{"compound": "zinc-blende AlAs", "system": "tellurium–hydrogen defect pair (Te_As–H_i), in its lowest form at each charge", "method": "DD-r2SCAN", "remark": "not checked against measurements", "relaxation volume (charge 0) [Å³]": 12.3, "slope of the formation energy with tensile biaxial strain in the (001) plane (charge 0) [meV/%]": -63, "slope of the formation energy with tensile strain under uniaxial stress along [110] (charge 0) [meV/%]": -31}
{"compound": "α-Al2O3", "space_group": "R-3c", "system": "Cr on Al's site, charge +1, spin 1, about C1 symmetry, nucleus: Cr with 6 O at 1.84 to 1.96 Å, part of the defect and with the most spin", "method": "r2SCAN on HSE06 geometries", "net spin on the atom (in its Voronoi cell) [electrons]": 1.941}
{"compound": "p(2×2) asymmetric-dimer phase of bare Ge(100)", "system": "band of the symmetric C-H stretch of CH3 bonded to C (4 modes per cell) at the reacting site after the step Hf(NEtMe)4 → Hf(NEtMe)3* + NEtMe*, 1.3 nm² cell", "method": "DFT (PBEsol)", "remark": "not checked against measurements; another conformer than in r2SCAN+rVV10; the product may have lower forms; rough, from few k-points", "infrared intensity (per cell, summed over both in-plane directions) [km/mol]": 88}
{"compound": "amorphous SiO2 with 4.1 OH per nm²", "system": "band of the C-C stretch of CH3 bonded to C (the lower in wavenumber of 2 such; 2 modes per cell) at the reacting site after the step O-H* + SiMe3(NEt2) → O-SiMe2(NEt2)* + CH4, 1.5 nm² cell", "method": "DFT (PBEsol)", "remark": "not checked against measurements; one small patch, and a learned potential made the glass; the product may have lower forms; rough, from few k-points", "infrared intensity (per cell, summed over both in-plane directions) [km/mol]": 98}
{"compound": "amorphous In-Ga-Zn oxide (In:Ga:Zn = 2:1:3)", "system": "Zn atom (bonded to 4 O; 3.77 Å from the defect) at interstitial H (charge -1; as H on metal; nearest metals In at 1.8 Å, Ga at 1.9 Å, Zn at 2.5 Å, Zn at 3.2 Å and In at 3.3 Å)", "method": "HSE06 on r2SCAN geometries", "remark": "such values missed their lab check; a learned potential made the glass; usually not the lowest form at this charge; includes a lasting rearrangement of the glass", "quadrupole coupling C_Q of ⁶⁷Zn [MHz]": 14.0}
{"compound": "bare wurtzite ZnO(10-10)", "system": "F atom (bonded to 2 Zn of the surface) of the adsorbed product of the step WF5* → WF4* + F* (earlier: WF6 dissociates at its bond to F), coverage 0.75 per nm²", "method": "HSE06 ΔSCF on r2SCAN+rVV10 geometries", "remark": "its lab check passed, but had no case like this; the product may have lower forms", "core-level F 1s binding energy (from the vacuum level of the adsorbate-free surface, calibrated to one measured line) [eV]": 688.80}
{"compound": "beta-Ga2O3", "system": "carbon–lithium defect pair (C_O–Li_Ga), charge +1, spin 1/2, on the Ga site with 6 O at a mean 2.00 Å and the O site with 4 Ga at a mean 2.01 Å, about Cs symmetry, nucleus: O with 3 Ga at 1.83 to 1.88 Å, 2.62 Å from the atom with the most spin", "method": "hybrid DFT (HSE06)", "remark": "this charge is never the stable one", "isotropic ¹⁷O hyperfine coupling a [MHz]": -29.7, "axial ¹⁷O hyperfine coupling b (A∥ = a + 2b) [MHz]": -6.17, "quadrupole coupling eQVzz/h of ¹⁷O [MHz]": 5.38, "field-gradient asymmetry η": 0.08, "net spin on the atom (in its Voronoi cell) [electrons]": 0.035, "net s spin on the atom (in its PAW sphere) [electrons]": 0.003}
{"compound": "cubic Mo", "space_group": "Im-3m", "system": "(100) cleavage with F occupying interstitial sites on the fracture plane, 2.52 F per nm² or 1 per 4 primitive cells of the plane, neutral cell, cut between atomic planes 1.58 Å apart", "method": "r2SCAN+rVV10 on r2SCAN geometries", "remark": "not checked against measurements; r2SCAN probably overstates the clean faces' magnetism", "change in the rigid work of separation per F atom (from the pure crystal's) [eV]": -5.56, "peak traction (in rigid separation, estimated at r2SCAN's peak opening) [GPa]": 32.5, "relative change in the peak traction (from the pure crystal's, estimated at r2SCAN's peak opening) [%]": -27.1}
{"compound": "a-SiOₓ (x = 1.5, Si44O66 model)", "system": "one Ar atom, at one cell's lowest site, centred 3.26 Å from the nearest atom of the undisturbed glass, closest contact Ar to O 3.27 Å", "method": "PBE0-D3(BJ) on r2SCAN+rVV10 geometries", "remark": "not checked against measurements; the glass is a bond-switching model", "solution energy (from the free gas, negative if bound) [eV]": -0.21}
{"compound": "HfO2 on SiO2 on Si(001) (model 2)", "system": "Si atom (bonded to 1 F at 1.60 Å, 1 O at 1.63 Å and 2 Si at 2.33 Å; bonded to the added F; 0.6 Å into the Si from the Si/SiO2 interface at the channel's upper face) at a Si dangling bond (backed by two Si and one O) with added F (charge 0; 0.1 Å into the amorphous SiO2 from the Si/SiO2 interface at the channel's upper face) in a stack", "method": "HSE06 ΔSCF", "remark": "atoms' shifts narrowly missed their lab check; one small model of the interface; the frozen core made Si's shifts 12% too large in test molecules", "core-level Si 2p binding-energy shift (relative to the same atom without the defect) [eV]": 0.85}
{"compound": "β-Si3N4(0001) (NH2: 6.0 nm⁻², NH: 6.0 nm⁻²)", "system": "band of the rock of NH2 bonded to Si (one mode per cell) at the reacting site after the step N-HfCl2(NH2)* + NH3 → N-HfCl(NH2)2* + HCl (earlier: HfCl4 binds at N-H and loses Cl as HCl, then NH3 replaces the grafted group's Cl with NH2, releasing HCl), 1.5 nm² cell", "method": "DFT (PBEsol)", "remark": "such values missed their lab check in r2SCAN+rVV10; the product may have lower forms; less sure, as it couples to atoms that were held", "harmonic wavenumber [cm-1]": 921}
{"compound": "monoclinic HfO2", "system": "tungsten–vacancy defect pair (W_Hf–v_Hf), charge -3, spin 1/2, about C1 symmetry, nucleus: Hf with 7 O at 1.92 to 2.32 Å, 3.98 Å from the atom with the most spin", "method": "hybrid DFT (HSE06)", "net spin on the atom (in its Voronoi cell) [electrons]": 0.002, "net d spin on the atom (in its PAW sphere) [electrons]": 0.002}
{"compound": "single adatom of Co on Ru(0001) with one quarter of its top-layer sites taken by Ir", "method": "transition-state theory on PBEsol with r2SCAN+rVV10's prefactor", "remark": "not checked against measurements; the added element's arrangement is assumed", "rate per path of hopping in the easiest direction (25 °C) [s⁻¹]": 1.6e+07, "rate per path of hopping in the easiest direction (100 °C) [s⁻¹]": 1.8e+08, "rate per path of hopping in the easiest direction (250 °C) [s⁻¹]": 2.8e+09, "rate per path of hopping in the easiest direction (400 °C) [s⁻¹]": 1.3e+10}
{"compound": "amorphous InGaZnO4 with a surface OH density of 6.9 nm⁻²", "system": "band of the bend of OH bonded to Ga (mixed with the Mo-O stretch of OH bonded to Mo; one mode per cell) at the reacting site after the step O-MoO2Cl* + H2O → O-MoO2(OH)* + HCl (earlier: MoO2Cl2 binds at O-H and loses Cl as HCl), 1.2 nm² cell", "method": "rev-vdW-DF2", "remark": "not checked against measurements; one small patch, and a learned potential made the glass; the product may have lower forms", "infrared intensity (per cell, field normal to the surface) [km/mol]": 1.0}
{"compound": "zircon (ZrSiO4)", "system": "hydrogen–hydrogen defect pair (H_i–H_i), charge -1, spin 1/2, about C1 symmetry, nucleus: Zr with 8 O at 2.19 to 2.33 Å and 1 H at 2.31 Å, with the most spin", "method": "PBEsol on HSE06 geometries", "remark": "not checked against measurements; this charge is never the stable one", "quadrupole coupling eQVzz/h of ⁹¹Zr [MHz]": -35.9}
{"compound": "gaseous ZnEt(OMe)", "system": "name: ethyl(methoxo)zinc", "method": "G0W0@ωB97X-D3(BJ)//ωB97X-D3(BJ)", "remark": "not checked against measurements", "binding energy of occupied level 14 (counted from the highest, with levels of like energy grouped) [eV]": 21.6, "binding energy of occupied level 15 (counted from the highest, with levels of like energy grouped) [eV]": 24.0, "binding energy of occupied level 16 (counted from the highest, with levels of like energy grouped) [eV]": 29.5}